DFT results

[RPBE ΔSCF on r2SCAN+rVV10 geometries] bare Co(0001) slab, O atom (bonded to H and C) of intact adsorbed EtCOOH, adsorption density 1.19 nm⁻² (remark: its lab check passed, but had no case like this): binding energy of the O 1s photoemission line (zero at the Fermi level, calibrated using one measured line) = 533.52 eV
[r2SCAN ΔSCF on r2SCAN+rVV10 geometries] hydroxylated SnO2(110) surface of rutile carrying 4.7 terminal plus 4.7 bridging OH per nm², surface O atom (bonded to H and Sn, and to Ga of the adsorbate; level with the adsorbate-free surface's top heavy atom; one of 2 alike) beside the adsorbed product of the step O-H* + O-GaMe2* → (O)2GaMe* + CH4 (earlier: GaMe3 binds at O-H and loses Me as CH4), adsorption density 0.78 nm⁻² (remark: its lab check passed, but had no case like this; the product may have lower forms): O 1s core ionization energy (relative to the vacuum level of the surface with no adsorbate, calibrated using one experimental peak) = 537.38 eV, XPS chemical shift of O 1s from the substrate component = 1.38 eV, O 1s XPS shift due to initial-state effects, measured from the substrate's own peak = 0.35 eV, final-state term of ΔEB(O 1s) relative to the substrate peak = 1.03 eV
[r2SCAN ΔSCF on r2SCAN+rVV10 geometries] hydroxylated monoclinic HfO2(-111), with 2.3 terminal OH and 2.3 bridging OH per nm², surface O atom (bonded to 2 H and Hf; donating 2 H bonds to I; 0.1 Å above the adsorbate-free surface's top heavy atom) beside reacted SiI4 (split into I3Si (on Hf and O) and I (on Hf)), coverage 0.76 per nm² (remark: its lab check passed, but had no case like this; other products may be lower): O 1s core ionization energy (relative to the vacuum level of the surface with no adsorbate, calibrated using one experimental peak) = 538.42 eV, XPS chemical shift of O 1s from the substrate component = 3.22 eV, O 1s XPS shift due to initial-state effects, measured from the substrate's own peak = 1.85 eV, final-state term of ΔEB(O 1s) relative to the substrate peak = 1.37 eV
[HSE06 ΔSCF on r2SCAN+rVV10 geometries] am-SiO2 with a surface OH concentration of 4.1 per nm², surface O atom (bonded to H and Si, and to Zn of the adsorbate; donating an H bond to O; 1.2 Å below the adsorbate-free surface's top heavy atom) beside the adsorbed product of the step O-H* + O-ZnMe* → (O)2Zn* + CH4 (earlier: ZnMe2 binds at O-H and loses Me as CH4), adsorption density 0.69 nm⁻² (remark: its lab check passed, but had no case like this; one small patch, and a learned potential made the glass; the surface is metastable, as it has a lower form; the product may have lower forms): O 1s core ionization energy (relative to the vacuum level of the surface with no adsorbate, calibrated using one experimental peak) = 538.64 eV, XPS chemical shift of O 1s from the substrate component = 0.47 eV
[r2SCAN ΔSCF on r2SCAN+rVV10 geometries] La2O3(0001) (hexagonal, hydroxylated, 10.0 OH/nm²), O atom (bonded to H and C, and to La of the surface; donating an H bond to O) of intact adsorbed acetylacetone (enol), adsorption density 0.83 nm⁻² (remark: its lab check passed, but had no case like this; one of several forms of this termination; the surface is metastable, as it has a lower form; at best metastable, as a reacted form is lower; a bond of the surface opens; a little less sure, as it converged slowly): O 1s core ionization energy (relative to the vacuum level of the surface with no adsorbate, calibrated using one experimental peak) = 535.63 eV
[r2SCAN ΔSCF on r2SCAN+rVV10 geometries] hydroxylated monoclinic ZrO2(001), with 7.5 bridging OH per nm², O atom (in C2H3O2; bonded to C; accepting 2 H bonds from O) of reacted acetic acid (split into C2H3O2 (on Zr) and H (on O)), coverage 0.93 per nm² (remark: its lab check passed, but had no case like this; other products may be lower): O 1s core ionization energy (relative to the vacuum level of the surface with no adsorbate, calibrated using one experimental peak) = 536.55 eV, XPS chemical shift of O 1s from the substrate component = 1.52 eV, O 1s XPS shift due to initial-state effects, measured from the substrate's own peak = 0.14 eV, final-state term of ΔEB(O 1s) relative to the substrate peak = 1.38 eV
[PBEsol ΔSCF on r2SCAN+rVV10 geometries] hydroxylated α-Al2O3(0001) surface with 15.3 bridging OH groups per nm², surface O atom (bonded to 2 Al, and to Hf of the adsorbate; level with the adsorbate-free surface's top heavy atom; O-Al 1.83 to 1.91 Å, O-adsorbate Hf 1.92 Å) beside the adsorbed product of the step O-H* + O-HfCl3* → (O)2HfCl2* + HCl (earlier: HfCl4 binds at O-H and loses Cl as HCl), adsorption density 0.73 nm⁻² (remark: its lab check passed, but had no case like this; the product may have lower forms): O 1s core ionization energy (relative to the vacuum level of the surface with no adsorbate, calibrated using one experimental peak) = 534.37 eV, XPS chemical shift of O 1s from the substrate component = 0.03 eV
[HSE06 ΔSCF on r2SCAN+rVV10 geometries] AlN(0001), with three F for every four top Al atoms, O atom (bonded to H and C, and to Al of the surface; donating an H bond to F) of intact adsorbed acetic acid, coverage 1.00 per nm² (remark: its lab check passed, but had no case like this; the slab has an unscreened polarization field; the slab's own field lowers the top's lines by roughly 0.55 eV against the substrate's; a bond of the surface opens): O 1s core ionization energy (relative to the vacuum level of the surface with no adsorbate, calibrated using one experimental peak) = 541.40 eV
[PBEsol ΔSCF on r2SCAN+rVV10 geometries] hydroxylated wurtzite ZnO(0001), with 5.6 bridging OH per nm², surface O atom (bonded to H and Zn, and to Sn of the adsorbate; donating an H bond to O; 0.6 Å above the adsorbate-free surface's top heavy atom) beside the adsorbed product of the step O-H* + SnBr4 → O-SnBr3* + HBr, coverage 0.92 per nm² (remark: its lab check passed, but had no case like this; the slab has an unscreened polarization field; the slab's own field lowers the top's lines by roughly 0.2 eV against the substrate's; the product may have lower forms): O 1s core ionization energy (relative to the vacuum level of the surface with no adsorbate, calibrated using one experimental peak) = 534.60 eV, XPS chemical shift of O 1s from the substrate component = 1.08 eV
[PBEsol ΔSCF on r2SCAN+rVV10 geometries] hydroxylated anatase TiO2(001), with 4.7 terminal OH per nm², surface O atom (bonded to Ti, and to Ti of the adsorbate; 0.1 Å below the adsorbate-free surface's top heavy atom; one of 2 alike) beside the adsorbed product of the step (O)2Ti(OiPr)2* + H2O → (O)2Ti(OH)(OiPr)* + iPrOH (earlier: Ti(OiPr)4 binds at O-H and loses OiPr as iPrOH, then the grafted group loses OiPr as iPrOH to another O-H), coverage 0.78 per nm² (remark: its lab check passed, but had no case like this; the real surface's full reconstruction is left out; the product may have lower forms): O 1s core ionization energy (relative to the vacuum level of the surface with no adsorbate, calibrated using one experimental peak) = 535.87 eV, XPS chemical shift of O 1s from the substrate component = 0.19 eV
[PBEsol ΔSCF on r2SCAN+rVV10 geometries] Ru(0001), with a quarter layer of O in hcp hollows (2×2), O atom (bonded to C, and to Ru of the surface; accepting an H bond from O) of intact adsorbed 2,2,6,6-tetramethyl-3,5-heptanedione (enol), coverage 0.57 per nm² (remark: its lab check passed, but had no case like this): binding energy of the O 1s photoemission line (zero at the Fermi level, calibrated using one measured line) = 531.30 eV
[HSE06 ΔSCF on r2SCAN+rVV10 geometries] OH-terminated β-Ga2O3(010) with 5.8 terminal and 5.8 bridging hydroxyls per nm², surface O atom (bonded to 2 Ga, and to Zr of the adsorbate; 1.7 Å below the adsorbate-free surface's top heavy atom) beside the adsorbed product of the step O-H* + ZrCl4 → O-ZrCl3* + HCl, adsorption density 0.73 nm⁻² (remark: its lab check passed, but had no case like this; the product may have lower forms): O 1s core ionization energy (relative to the vacuum level of the surface with no adsorbate, calibrated using one experimental peak) = 535.84 eV, XPS chemical shift of O 1s from the substrate component = 0.09 eV
[HSE06 ΔSCF on r2SCAN+rVV10 geometries] amorphous Ta2O5 with 4.7 OH per nm², surface O atom (bonded to 2 Ta, and to Al of the adsorbate; 2.2 Å below the adsorbate-free surface's top heavy atom) beside the adsorbed product of the step O-H* + O-AlMeCl* → (O)2AlCl* + CH4 (earlier: AlMe2Cl monomer binds at O-H and loses Me as CH4), coverage 0.79 per nm² (remark: its lab check passed, but had no case like this; one small patch, and a learned potential made the glass; the surface is metastable, as it has a lower form; the product may have lower forms): O 1s core ionization energy (relative to the vacuum level of the surface with no adsorbate, calibrated using one experimental peak) = 535.26 eV, XPS chemical shift of O 1s from the substrate component = -0.05 eV
[HSE06 ΔSCF on r2SCAN+rVV10 geometries] Ge(100)-(2×1):H with H–Ge–Ge–H dimers, O atom (in HO3; bonded to 2 O) of reacted O3 (turned into HO3 (with H from the slab, on Ge)), adsorption density 0.78 nm⁻² (remark: other products may be lower; less sure, as electrons probably drifted into a level that the hole pulls down): O 1s core ionization energy (relative to the vacuum level of the surface with no adsorbate, calibrated using one experimental peak) = 538.81 eV
[r2SCAN ΔSCF on r2SCAN+rVV10 geometries] bare Cu(111), O atom (bonded to C and Ti; one of 2 alike) of intact adsorbed Ti(OMe)4, coverage 1.14 per nm² (remark: its lab check passed, but had no case like this; the hole is probably overscreened in this small cell; a charge-transfer final state, so the main line may lie higher): binding energy of the O 1s photoemission line (zero at the Fermi level, calibrated using one measured line) = 531.69 eV
[PBEsol ΔSCF on r2SCAN+rVV10 geometries] clean TiN(100) surface, O atom (in C5O5W; bonded to C, and to Ti of the surface; one of 4 alike) of the adsorbed product of the step W(CO)6 → W(CO)5* + CO*, adsorption density 0.86 nm⁻² (remark: its lab check passed, but had no case like this; the program warned about the relaxation's electronic state; the product may have lower forms): binding energy of the O 1s photoemission line (zero at the Fermi level, calibrated using one measured line) = 532.87 eV
[HSE06 ΔSCF on r2SCAN+rVV10 geometries] am-InGaZnO4 with a surface OH concentration of 6.9 per nm², surface O atom (bonded to H and In, and to Ga of the adsorbate; donating an H bond to O; 0.3 Å above the adsorbate-free surface's top heavy atom) beside the adsorbed product of the step O-GaEt2* + H2O → O-GaEt(OH)* + C2H6 (earlier: GaEt3 binds at O-H and loses Et as C2H6), adsorption density 0.86 nm⁻² (remark: its lab check passed, but had no case like this; one small patch, and a learned potential made the glass; the surface is metastable, as it has a lower form; the product may have lower forms): O 1s core ionization energy (relative to the vacuum level of the surface with no adsorbate, calibrated using one experimental peak) = 536.15 eV, XPS chemical shift of O 1s from the substrate component = 1.62 eV